DFT results

Formula & Symmetry & Method & Result \\
\hline
Cs2KLuF6 & Fm-3m & r²SCAN+SOC & spin splitting of the valence band 0.00 meV; valence-band spin-splitting coefficient α 0.00 eV Å; spin-orbit-induced spin splitting in the conduction band 0.00 meV; spin-splitting coefficient α for conduction electrons 0.00 eV Å \\
orthorhombic Ca$_{3}$Cu$_{4}$Ge$_{4}$ & Immm & DFT-r2SCAN & average atomic basin volume of calcium from Bader analysis 13.9 Å^3; average atomic basin volume of copper from Bader analysis 17.7 Å^3; average atomic basin volume of germanium from Bader analysis 24.2 Å^3 \\
Ba3Mg4Ag4 & Immm & DFT-r2SCAN & density of states at the Fermi energy 0.55 per eV per atom \\
monoclinic C$_{16}$H$_{18}$N$_{2}$S$_{2}$ & P2$_{1}$/c & r²SCAN+rVV10 & number of 2p electrons per carbon atom in filled states 2.9; VBM-referenced center of mass of the occupied C 2p partial DOS -4.66 eV; number of 1s electrons per hydrogen atom in filled states 0.7; VBM-referenced center of mass of the occupied H 1s partial DOS -5.35 eV; number of 2p electrons per nitrogen atom in filled states 3.6; VBM-referenced center of mass of the occupied N 2p partial DOS -3.02 eV \\
hexagonal SrLa$_{2}$Ag$_{6}$ & P6/mmm & DFT-r2SCAN & volume per atom 25.3 A^3/atom \\
CoSbO4 & Cmmm & r²SCAN+U & volume per atom 10.1 A^3/atom \\
orthorhombic SrCa$_{3}$Sn$_{2}$ & Pmc2$_{1}$ & r²SCAN shifted to the HSE06 gap & a-axis refractive index at 589 nm 3.38; refractive index at 589 nm for light polarized along b 4.78; RI at 589 nm (along c) 4.05 \\
tetragonal Fe$_{2}$Ni$_{5}$Zn & I4/mmm & DFT-r2SCAN & C11 240 GPa; C12 159 GPa; C13 160 GPa; C33 265 GPa; C44 121 GPa; C66 120 GPa \\
double perovskite Sr$_{2}$NiWO$_{6}$ & I4/m & r²SCAN+U & electron DOS mass m$_{de}$ 4.7 m_e; N$_{C}$ (300 K) 2.6e+20 per cm³; E(next same-spin CB) − E(lowest CB) 0.08 eV; effective mass of a hole (m*$_{h}$) 2.7 m_e; hole density-of-states effective mass 6.1 m_e; valence band effective density of states N$_{v}$ at 300 K 3.8e+20 per cm³ \\
tetragonal Pd$_{2}$Cu$_{9}$Au & P4/mmm & DFT-r2SCAN & C11 210 GPa; C12 144 GPa; C13 147 GPa; C33 208 GPa; C44 83.6 GPa; C66 81.6 GPa \\
monoclinic Hf$_{6}$P$_{2}$N & C2/m & DFT-r2SCAN & volume per atom 17.0 A^3/atom \\
monoclinic Hg$_{2}$IrF$_{8}$ & C2/m & DFT-HSE06 & calculated band gap E$_{g}$ 2.04 eV \\